## GaAs in F-43m, in compression along [100], other stresses relaxed
r²SCAN results
stored elastic energy at 0.8% strain in compression: 0.4 meV per atom
stored elastic energy at 2% strain in compression: 2.4 meV per atom
stored elastic energy at 4% strain in compression: 9.6 meV per atom
stored elastic energy at 6% strain in compression: 21.3 meV per atom
stored elastic energy at 8% strain in compression: 37.1 meV per atom
stored elastic energy at 10% strain in compression: 56.7 meV per atom

## aluminum nitride (AlN) in P63mc, hexagonal, ordered alloy formed by replacing 1 out of every 8 Al atoms with Ca, wurtzite structure, neutral Al7CaN8 cell of symmetry Cm, in tension along [0001], other stresses relaxed
r²SCAN results
remark: the cell distorts with no load, and only one orientation of that was followed
deformation energy ΔE at 12.2% strain in tension: 140.7 meV per atom
deformation energy ΔE at 12.5% strain in tension: 146.8 meV per atom
deformation energy ΔE at 12.8% strain in tension: 153.0 meV per atom

## LN (LiNbO3) in R3c, rhombohedral, LiNbO3-type, (11-20)[1-100] shear, other stress components relaxed
r²SCAN results
deformation energy (17.5% strain in shear): 63.7 meV per atom
deformation energy (19.2% strain in shear): 73.9 meV per atom
deformation energy (21% strain in shear): 81.3 meV per atom